Calculated properties

cobalt metal (Co) (Fm-3m, no. 225), unsupported (111) film with a thickness of 0.8 nm, made, at 300 K, for charge transport in the [1-21] direction in a slab of 4 atomic planes by r2SCAN on rescaled PBEsol geometries (remark: not checked against measurements; a lower magnetic state may have been missed) => ballistic conductance per unit width G/W 12.4 G₀/nm, area-specific ballistic conductance G_bal/A 1.19 ×10¹⁵ S/m², conductance per unit cross section relative to bulk in the ballistic limit 0.936, relative conductivity σ/σ_bulk (constant-τ approximation, same τ for both) 0.908, percentage of ballistic conductance carried by majority-spin electrons 45 %
MoSi2 (I4/mmm), free-standing 1.13 nm thick (110) film, 5 atomic layers, with 5.6 F atoms/nm² adsorbed in an ordered layer on the top face, 300 K, current along [1-1-1] by r2SCAN (remark: not checked against measurements) => ballistic conductance per unit width G/W 3.85 G₀/nm, area-specific ballistic conductance G_bal/A 0.263 ×10¹⁵ S/m², conductance per unit cross section relative to bulk in the ballistic limit 1.95, relative conductivity σ/σ_bulk (constant-τ approximation, same τ for both) 1.24, ballistic conductance normalized to the clean-film value in the same crystallographic direction 0.838
cobalt disilicide (CoSi₂) (Fm-3m, no. 225), unsupported (111) film with a thickness of 3.99 nm, made, 39-atomic-layer slab, both surfaces Si-terminated, unrelaxed spacing of 0.77 Å to the subsurface Co layer, T = 300 K, transport along [10-1] by RPBE on rescaled r2SCAN geometries (remark: not checked against measurements) => ballistic conductance per unit width G/W 37.9 G₀/nm, area-specific ballistic conductance G_bal/A 0.727 ×10¹⁵ S/m², conductance per unit cross section relative to bulk in the ballistic limit 0.928, relative conductivity σ/σ_bulk (constant-τ approximation, same τ for both) 0.762
elemental rhodium (Rh) (Fm-3m, no. 225), unsupported (111) film with a thickness of 3.08 nm, made, at 300 K, for charge transport in the [10-1] direction in a slab of 14 atomic planes by RPBE on rescaled r2SCAN geometries (remark: not checked against measurements; functionals differ widely on its moments) => ballistic conductance per unit width G/W 71.8 G₀/nm, area-specific ballistic conductance G_bal/A 1.78 ×10¹⁵ S/m², conductance per unit cross section relative to bulk in the ballistic limit 0.790, relative conductivity σ/σ_bulk (constant-τ approximation, same τ for both) 0.650
copper (Cu) (Fm-3m, no. 225), unsupported (111) film with a thickness of 1.24 nm, made, thickness: 6 atomic layers, top-side adsorbate: ordered H at 9 atoms/nm², temperature: 300 K, transport direction: [1-21] by r2SCAN (remark: not checked against measurements) => ballistic conductance per unit width G/W 14.4 G₀/nm, area-specific ballistic conductance G_bal/A 0.899 ×10¹⁵ S/m², conductance per unit cross section relative to bulk in the ballistic limit 0.797, relative conductivity σ/σ_bulk (constant-τ approximation, same τ for both) 0.566, ballistic conductance normalized to the clean-film value in the same crystallographic direction 0.797
elemental ruthenium (Ru) (P6₃/mmc, no. 194), unsupported (10-10) film with a thickness of 3.05 nm, made, 26-atomic-layer slab, Ru termination on both sides, each cut 0.78 Å above the adjacent layer, 300 K, current ∥ [1-210] by r2SCAN (remark: not checked against measurements; magnetic here, unlike the bulk, perhaps spuriously; functionals differ widely on its moments) => ballistic conductance per unit width G/W 49.2 G₀/nm, area-specific ballistic conductance G_bal/A 1.25 ×10¹⁵ S/m², conductance per unit cross section relative to bulk in the ballistic limit 0.857, relative conductivity σ/σ_bulk (constant-τ approximation, same τ for both) 0.727, percentage of ballistic conductance carried by majority-spin electrons 51 %
nickel monosilicide (NiSi) (Pnma, no. 62), unsupported (001) film with a thickness of 0.84 nm, made, 12 atomic layers, Si termination top and bottom, bulk-truncated d_12(Si–Ni) = 0.59 Å, ordered N adatoms (5.9 nm⁻²) on the top face only, 300 K, I ∥ [100] by PBEsol on rescaled r2SCAN geometries (remark: not checked against measurements) => ballistic conductance per unit width G/W 4.74 G₀/nm, area-specific ballistic conductance G_bal/A 0.440 ×10¹⁵ S/m², conductance per unit cross section relative to bulk in the ballistic limit 0.673, relative conductivity σ/σ_bulk (constant-τ approximation, same τ for both) 0.317
trimolybdenum silicide (Mo₃Si) (Pm-3n, no. 223), unsupported (110) film with a thickness of 0.43 nm, made, thickness 5 atomic layers, two Si-terminated surfaces, T = 300 K, I ∥ [001] by r2SCAN (remark: not checked against measurements) => ballistic conductance per unit width at E − E_F = -0.2 eV 3.94 G₀/nm, ballistic conductance per unit width at E − E_F = -0.1 eV 3.49 G₀/nm, ballistic conductance per unit width at E − E_F = +0.1 eV 2.20 G₀/nm, ballistic conductance per unit width at E − E_F = +0.2 eV 1.91 G₀/nm
RuAl (Pm-3m), free-standing 0.75 nm thick (100) film, 5 atomic layers, both faces Al-terminated, 300 K, current along [010] by RPBE on rescaled r2SCAN geometries (remark: not checked against measurements) => ballistic conductance per unit width G/W 4.76 G₀/nm, area-specific ballistic conductance G_bal/A 0.489 ×10¹⁵ S/m², conductance per unit cross section relative to bulk in the ballistic limit 0.394, relative conductivity σ/σ_bulk (constant-τ approximation, same τ for both) 0.451
iridium (Ir) (Fm-3m, no. 225), unsupported (100) film with a thickness of 0.19 nm, made, 1 ML, T = 300 K, I ∥ [011] by r2SCAN (remark: not checked against measurements; the relaxation wasn't fully converged; magnetic here, unlike the bulk, perhaps spuriously; functionals differ widely on its moments) => ballistic conductance per unit width G/W 6.58 G₀/nm, area-specific ballistic conductance G_bal/A 2.65 ×10¹⁵ S/m², conductance per unit cross section relative to bulk in the ballistic limit 1.32, relative conductivity σ/σ_bulk (constant-τ approximation, same τ for both) 1.60, percentage of ballistic conductance carried by majority-spin electrons 35 %
TaN (P-6m2), free-standing 0.51 nm thick (10-10) film, 4 atomic layers, unlike faces with the top one Ta-terminated, 300 K, current along [0001] by r2SCAN (remark: not checked against measurements; a lower magnetic state may have been missed) => ballistic conductance per unit width at E − E_F = -0.2 eV 6.65 G₀/nm, ballistic conductance per unit width at E − E_F = -0.1 eV 5.21 G₀/nm, ballistic conductance per unit width at E − E_F = +0.1 eV 4.34 G₀/nm, ballistic conductance per unit width at E − E_F = +0.2 eV 4.52 G₀/nm
Os (P63/mmc), free-standing 0.86 nm thick (0001) film, 4 atomic layers, 300 K, current along [11-20] by r2SCAN (remark: not checked against measurements) => ballistic conductance per unit width at E − E_F = -0.2 eV 16.9 G₀/nm, ballistic conductance per unit width at E − E_F = -0.1 eV 16.2 G₀/nm, ballistic conductance per unit width at E − E_F = +0.1 eV 16.4 G₀/nm, ballistic conductance per unit width at E − E_F = +0.2 eV 18.0 G₀/nm
scandium trialuminide (Al₃Sc) (Pm-3m, no. 221), unsupported (111) film with a thickness of 1.18 nm, made, thickness: 5 atomic layers, top-side adsorbate: ordered O at 3.5 atoms/nm², temperature: 300 K, transport direction: [1-21] by PBEsol on rescaled r2SCAN geometries (remark: not checked against measurements) => ballistic conductance per unit width at E − E_F = -0.2 eV 5.91 G₀/nm, ballistic conductance per unit width at E − E_F = -0.1 eV 5.48 G₀/nm, ballistic conductance per unit width at E − E_F = +0.1 eV 5.37 G₀/nm, ballistic conductance per unit width at E − E_F = +0.2 eV 5.33 G₀/nm
NbAs (I41md), free-standing 0.59 nm thick (001) film, 4 atomic layers, unlike faces with the top one Nb-terminated, with 8.3 O atoms/nm² adsorbed in an ordered layer on the top face, 300 K, current along the less conductive in-plane <100> axis by PBEsol on rescaled r2SCAN geometries (remark: not checked against measurements) => ballistic conductance per unit width at E − E_F = -0.2 eV 3.43 G₀/nm, ballistic conductance per unit width at E − E_F = -0.1 eV 2.96 G₀/nm, ballistic conductance per unit width at E − E_F = +0.1 eV 3.19 G₀/nm, ballistic conductance per unit width at E − E_F = +0.2 eV 3.36 G₀/nm
Mo (Im-3m), free-standing 0.95 nm thick (100) film, 6 atomic layers, 300 K, current along [001] by r2SCAN (remark: not checked against measurements) => ballistic conductance per unit width G/W 11.6 G₀/nm, area-specific ballistic conductance G_bal/A 0.950 ×10¹⁵ S/m², conductance per unit cross section relative to bulk in the ballistic limit 0.772, relative conductivity σ/σ_bulk (constant-τ approximation, same τ for both) 0.426
rhodium aluminide (RhAl) (Pm-3m, no. 221), unsupported (100) film with a thickness of 1.94 nm, made, thickness 13 atomic layers, two Al-terminated surfaces, T = 300 K, I ∥ [010] by r2SCAN (remark: not checked against measurements; magnetic here, unlike the bulk, perhaps spuriously) => ballistic conductance per unit width at E − E_F = -0.2 eV 12.6 G₀/nm, ballistic conductance per unit width at E − E_F = -0.1 eV 13.4 G₀/nm, ballistic conductance per unit width at E − E_F = +0.1 eV 15.0 G₀/nm, ballistic conductance per unit width at E − E_F = +0.2 eV 16.2 G₀/nm
CoSi (P213), free-standing 0.76 nm thick (111) film, 12 atomic layers, unlike faces with the top one Co-terminated and cut 0.71 Å above the next Si layer, 300 K, current along [1-21] by RPBE on rescaled r2SCAN geometries (remark: not checked against measurements; functionals differ widely on its moments) => ballistic conductance per unit width G/W 2.65 G₀/nm, area-specific ballistic conductance G_bal/A 0.266 ×10¹⁵ S/m², conductance per unit cross section relative to bulk in the ballistic limit 3.49, relative conductivity σ/σ_bulk (constant-τ approximation, same τ for both) 3.03, percentage of ballistic conductance carried by majority-spin electrons 50 %
metallic silver (Ag) (Fm-3m, no. 225), unsupported (111) film with a thickness of 0.24 nm, made, 1 ML, T = 300 K, I ∥ [10-1] by PBEsol + non-self-consistent spin-orbit coupling on rescaled r2SCAN geometries (remark: not checked against measurements) => ballistic conductance per unit width at E − E_F = -0.2 eV 3.01 G₀/nm, ballistic conductance per unit width at E − E_F = -0.1 eV 3.05 G₀/nm, ballistic conductance per unit width at E − E_F = +0.1 eV 3.12 G₀/nm, ballistic conductance per unit width at E − E_F = +0.2 eV 3.16 G₀/nm
molybdenum monophosphide (MoP) (P-6m2, no. 187), unsupported (10-10) film with a thickness of 1.12 nm, made, 8-atomic-layer slab with inequivalent surfaces, ordered N overlayer adsorbed on the P-terminated top at a coverage of 9.7 atoms nm⁻², current in the [1-210] direction at 300 K by RPBE on rescaled r2SCAN geometries (remark: not checked against measurements) => ballistic conductance per unit width at E − E_F = -0.2 eV 9.65 G₀/nm, ballistic conductance per unit width at E − E_F = -0.1 eV 9.18 G₀/nm, ballistic conductance per unit width at E − E_F = +0.1 eV 8.20 G₀/nm, ballistic conductance per unit width at E − E_F = +0.2 eV 7.93 G₀/nm
TaAs (I41md), free-standing 1.76 nm thick (001) film, 12 atomic layers, unlike faces with the top one Ta-terminated, 300 K, current along the less conductive in-plane <100> axis by PBEsol on rescaled r2SCAN geometries (remark: not checked against measurements) => ballistic conductance per unit width G/W 7.65 G₀/nm, area-specific ballistic conductance G_bal/A 0.339 ×10¹⁵ S/m², conductance per unit cross section relative to bulk in the ballistic limit 8.37, relative conductivity σ/σ_bulk (constant-τ approximation, same τ for both) 5.42, percentage of ballistic conductance carried by majority-spin electrons 54 %
gold (Au) (Fm-3m, no. 225), unsupported (110) film with a thickness of 1.17 nm, made, at 300 K, for charge transport in the [001] direction in a slab of 8 atomic planes by RPBE on rescaled r2SCAN geometries (remark: not checked against measurements) => ballistic conductance per unit width G/W 10.8 G₀/nm, area-specific ballistic conductance G_bal/A 0.702 ×10¹⁵ S/m², conductance per unit cross section relative to bulk in the ballistic limit 0.837, relative conductivity σ/σ_bulk (constant-τ approximation, same τ for both) 0.704
PtAl (P2₁3, no. 198), unsupported (110) film with a thickness of 0.69 nm, made, 12-atomic-layer slab, Al-terminated on both sides, unrelaxed spacing of 0.65 Å to the subsurface Al/Pt layer, T = 300 K, transport along [001] by r2SCAN (remark: not checked against measurements) => ballistic conductance per unit width at E − E_F = -0.2 eV 4.55 G₀/nm, ballistic conductance per unit width at E − E_F = -0.1 eV 4.40 G₀/nm, ballistic conductance per unit width at E − E_F = +0.1 eV 4.63 G₀/nm, ballistic conductance per unit width at E − E_F = +0.2 eV 4.12 G₀/nm
titanium(III) nitride (TiN) (Fm-3m, no. 225), unsupported (100) film with a thickness of 1.48 nm, made, at 300 K, for charge transport in the [001] direction in a slab of 7 atomic planes by RPBE on rescaled r2SCAN geometries (remark: not checked against measurements) => ballistic conductance per unit width G/W 21.5 G₀/nm, area-specific ballistic conductance G_bal/A 1.12 ×10¹⁵ S/m², conductance per unit cross section relative to bulk in the ballistic limit 1.02, relative conductivity σ/σ_bulk (constant-τ approximation, same τ for both) 0.910
tungsten monocarbide (WC) (P-6m2, no. 187), unsupported (10-10) film with a thickness of 1.77 nm, made, 14-atomic-layer slab, asymmetrically terminated, topmost layer C, 300 K, J ∥ [1-210] by r2SCAN (remark: not checked against measurements; magnetic here, unlike the bulk, perhaps spuriously; functionals differ widely on its moments; another spin state competes) => ballistic conductance per unit width at E − E_F = -0.2 eV 15.4 G₀/nm, ballistic conductance per unit width at E − E_F = -0.1 eV 13.7 G₀/nm, ballistic conductance per unit width at E − E_F = +0.1 eV 10.9 G₀/nm, ballistic conductance per unit width at E − E_F = +0.2 eV 9.89 G₀/nm
platinum (Pt) (Fm-3m, no. 225), unsupported (100) film with a thickness of 0.78 nm, made, at 300 K, for charge transport in the [001] direction in a slab of 4 atomic planes by PBEsol + non-self-consistent spin-orbit coupling (remark: not checked against measurements) => ballistic conductance per unit width G/W 11.4 G₀/nm, area-specific ballistic conductance G_bal/A 1.12 ×10¹⁵ S/m², conductance per unit cross section relative to bulk in the ballistic limit 0.638, relative conductivity σ/σ_bulk (constant-τ approximation, same τ for both) 0.460
tungsten silicide (WSi₂) (I4/mmm, no. 139), unsupported (110) film with a thickness of 1.36 nm, made, at 300 K, for charge transport in the [1-10] direction in a slab of 6 atomic planes by PBEsol + non-self-consistent spin-orbit coupling on rescaled r2SCAN geometries (remark: not checked against measurements) => ballistic conductance per unit width G/W 7.21 G₀/nm, area-specific ballistic conductance G_bal/A 0.410 ×10¹⁵ S/m², conductance per unit cross section relative to bulk in the ballistic limit 3.11, relative conductivity σ/σ_bulk (constant-τ approximation, same τ for both) 1.34
NiAl (Pm-3m), free-standing 0.74 nm thick (111) film, 9 atomic layers, both faces Al-terminated, with 7.1 H atoms/nm² adsorbed in an ordered layer on the top face, 300 K, current along [1-21] by RPBE on rescaled r2SCAN geometries (remark: not checked against measurements) => ballistic conductance per unit width at E − E_F = -0.2 eV 8.09 G₀/nm, ballistic conductance per unit width at E − E_F = -0.1 eV 6.93 G₀/nm, ballistic conductance per unit width at E − E_F = +0.1 eV 7.63 G₀/nm, ballistic conductance per unit width at E − E_F = +0.2 eV 7.60 G₀/nm
RuSi (Pm-3m), free-standing 1.77 nm thick (111) film, 21 atomic layers, both faces Si-terminated, 300 K, current along [10-1] by PBEsol + non-self-consistent spin-orbit coupling on rescaled r2SCAN geometries (remark: not checked against measurements) => ballistic conductance per unit width at E − E_F = -0.2 eV 10.8 G₀/nm, ballistic conductance per unit width at E − E_F = -0.1 eV 10.1 G₀/nm, ballistic conductance per unit width at E − E_F = +0.1 eV 9.37 G₀/nm, ballistic conductance per unit width at E − E_F = +0.2 eV 8.15 G₀/nm